Computed values

| crystal | system | functional | remark | initial-state ΔBE(O 1s) vs. the O mean in the defect-free film [eV] | initial-state chemical shift of the O 1s XPS binding energy from the same atom's defect-free value [eV] |
|---|---|---|---|---|---|
| reduced-density amorphous InGaZnO$_4$ (ρ = 5.53 g cm⁻³) | O atom (bonded to 2 In, 1 Ga and 1 Zn; 3.92 Å from the defect) at interstitial H (charge +1; as a hydroxyl; nearest metals Zn at 2.5 Å, In at 2.6 Å, In at 2.6 Å, In at 2.7 Å and Ga at 2.9 Å) | r²SCAN | not checked against measurements; a learned potential made the glass; without the cell's charged background, about 0.2 eV higher per unit of positive charge; with the core hole its sign may differ | 0.51 | 0.01 |